With r2SCAN, we obtain for Sr2RhSbO6 [P2_1/c] a m_e* (DOS) of 3.0 mₑ, a conduction band effective density of states N_c at room temperature of 1.3e+20 cm^-3, a ΔE to next CB of 0.00 eV, a valence-band hole effective mass of 2.1 mₑ, a hole DOS effective mass of 4.0 mₑ and an effective density of states in the valence band at room temperature of 2e+20 cm^-3.
Calculations on Mg12PtIn3 [P4/mmm] with r2SCAN yield a minimum Mg–Mg interatomic distance of 2.88 Å, a shortest Mg–Pt bond length of 2.88 Å and a shortest Mg–In bond length of 3.11 Å.
With r2SCAN+rVV10, we obtain for CsPdPS4 [I4/mcm] a Cs 5p orbital occupancy per atom of 6.0, a DOS-weighted average of E − E_VBM over occupied Cs 5p states of -7.63 eV, a Pd 4d orbital occupancy per atom of 8.9, a DOS-weighted average of E − E_VBM over occupied Pd 4d states of -2.00 eV, a P 3p orbital occupancy per atom of 2.8 and a S 3p orbital occupancy per atom of 4.6.
With HSE06, we obtain for Rb2PdSe2 [Immm] a calculated band-gap energy of 1.83 eV.